Measurements on LaCuOS (ZrCuSiAs type, P4/nmm) find a band gap of 3.1 eV (direct). When lanthanum copper oxysulfide (Cmme, #67) is calculated with DFT-HSE06, the computed band-gap energy is 2.39 eV.

We ran DFT-r2SCAN on GePb2Si2C4Sn (P1, #1) and found that its computed band-gap energy is 0.70 eV.

We ran HISS on InZnAu4Ca (I-4m2, #119) and found that its computed band-gap energy is 0.00 eV.

When PdNiCa2 (Fm-3m, #225) is calculated with DFT-HSE06, the computed band-gap energy is 0.00 eV.